Computed values

willemite-II Si3N4 in I-43d, +2% uniaxial strain along [111]; GGA-PBEsol; lowest optical phonon frequency at Γ (imaginary shown as negative) 271.2 cm-1
wurtzite boron nitride, +1.5% biaxial strain in the (10-10) plane; PW91; computed band gap 5.2 eV; vs measured: unstrained BN (phase not stated): band gap 6.4 eV (300 K, indirect)
CaCdPF in No. 129; PET-MAD-S 1.6 (machine-learned potential); stiffness matrix element C44 16.21 GPa; Poisson's ratio (Voigt–Reuss–Hill average) 0.339; isotropic aggregate VP 4.485 km/s; transverse wave speed cT in a polycrystalline solid 2.212 km/s; elastic Debye temperature θD 279.4 K
MgCdGa4O8 in No. 216; DFT-LDA; lowest optical phonon frequency at Γ (imaginary shown as negative) 128.5 cm-1
Hf2Sn2Se3S5 in No. 8; SevenNet-l3i5+D3(BJ) (machine-learned potential); V/N 23 Å³ per atom
LaAl3C3 in P63/mmc; GGA-PBE (remark: doubtful: it includes the strain energy of another functional's geometry); ΔHf -0.1 eV atom⁻¹
YScInN3 in No. 156, +0.8% biaxial strain in the (10-10) plane; GGA-PBEsol; lowest optical phonon frequency at Γ (imaginary shown as negative) 97.43 cm-1; direction-averaged optical dielectric constant 9.441; isotropically averaged refractive index n(λ → ∞) 3.073
rock-salt InN in Fm-3m; DFT-LDA; DOS near EF (about ±0.2 eV) 0.037 states/eV per atom
Mg2ZnO3 in P-3m1; revTPSS; hole effective mass (harmonic mean over directions) 1.039 mₑ
ordered Hf0.25Zr0.75C in No. 221, -2.4% biaxial strain in the (110) plane; PET-OMat-S (machine-learned potential); V/N 12 Å³ per atom
MgZn2Se3 in No. 156; r2SCAN+D3(BJ); hole effective mass (harmonic mean over directions) 0.359 mₑ
ScAlP2 in P3m1, at 4 GPa; GW (G0W0 from PBE); computed minimum direct band gap 2.660 eV